Computed values

With r2SCAN+rVV10, we obtain for the etch step (*N)2SiF2 + H(g) → (*N)SiHF2 + *N• (H• breaking the Si-N back bond, from the Si side; once the site has reacted with 1 HF) on amorphous Si3N4 surface with 4.3 F/nm² and 4.3 NH/nm² (site starting with two Si–F bonds (1.58, 1.58 Å) and two Si–N bonds (1.72, 1.74 Å) on one Si, rupture of the 1.74 Å bond, 1.16 nm² per cell) (remark: not checked against measurements; one patch of a glass that a learned potential made; one site of one small amorphous model; the surface is metastable, as it has a lower form) an adsorption energy before reaction (negative if bound) of -0.11 eV. With RPBE//r2SCAN+rVV10, we obtain for the ligand transfer F* + TiCl4 → Cl* + TiFCl3, which hands Cl to a top In atom (originally bonded to 6 F; already with 2 Cl in place of as many F) on (01-12) surface of InF3 (surface area of 1.17 nm² per cell) (remark: not checked against measurements) an adsorption energy before reaction (negative if bound) of 0.09 eV. With r2SCAN+rVV10, we obtain for the reaction H2O → OH* + H* (dissociative adsorption) on bare HfO2(-111) in the monoclinic phase (in-plane supercell area of 1.31 nm²) (remark: not checked against measurements) an adsorption energy before reaction (negative if bound) of -1.49 eV, a reaction energy (from the separated reactants to the product) of -1.44 eV and a reaction energy (from the separated reactants to the product, at the best site found) of -1.73 eV. Calculations on the reaction Al(CH3)3(g) → Al(CH3)2* + CH3* (dissociative adsorption; Al(CH3)2 goes to the N atom and CH3 to the In atom) at two bonded surface atoms (bare In and bare N) on clean InN (11-20) (A = 1.40 nm² per surface cell) with ωB97M-V//r2SCAN+rVV10 (remark: not checked against measurements) yield an adsorption energy before reaction (negative if bound) of -2.93 eV and a reaction energy (from the separated reactants to the product) of -2.73 eV. Calculations on the ligand transfer F* + SOCl2 → Cl* + SOFCl, which hands Cl to a top Si atom (originally bonded to 3 O and 1 F) on amorphous SiO2 with 4.1 F/nm² (surface area of 1.45 nm² per cell) with HSE06-D3(BJ)//r2SCAN+rVV10 (remark: not checked against measurements; one patch of a glass that a learned potential made; the surface is metastable, as it has a lower form) yield an adsorption energy before reaction (negative if bound) of -0.55 eV, a reaction energy (from the separated reactants to the separated products) of 0.45 eV, a reaction energy (from the separated reactants to the adsorbed products, before desorption) of 0.06 eV and a desorption energy of the gaseous product of 0.39 eV. With rev-vdW-DF2//r2SCAN+rVV10, we obtain for the ligand transfer F* + Hhfac → hfac* + HF, which hands hfac to a top Ga atom (originally bonded to 3 N and 3 F) on GaN(0001), with three F for every four top Ga atoms (1.40 nm² cell) (remark: not checked against measurements; other bonds change too; the polar slab has an unscreened field) an adsorption energy before reaction (negative if bound) of -1.44 eV, a reaction energy (from the separated reactants to the separated products) of -0.91 eV, a reaction energy (from the separated reactants to the adsorbed products, before desorption) of -2.11 eV and a desorption energy of the gaseous product of 1.20 eV. With RPBE//r2SCAN+rVV10, we obtain for the ligand transfer O* + MoF6 → O-MoF5* + F*, which hands F to a top Mg atom (originally bonded to 5 O) on clean (100) surface of MgO (surface area of 1.41 nm² per cell) (remark: not checked against measurements) an adsorption energy before reaction (negative if bound) of -0.73 eV. Calculations on the reaction Ge-H* + Ta(NMe2)5 → Ge-NMe2* + TaH(NMe2)4 (ligand's swap with surface hydrogen) on 2×1-reconstructed Ge(100) with each dimer atom terminated by one H (A = 1.28 nm² per surface cell) with rev-vdW-DF2//r2SCAN+rVV10 (remark: not checked against measurements) yield an adsorption energy before reaction (negative if bound) of -0.73 eV, a reaction energy (from the separated reactants to the separated products) of 0.45 eV, a reaction energy (from the separated reactants to the adsorbed products, before desorption) of -0.18 eV and a desorption energy of the gaseous product of 0.63 eV.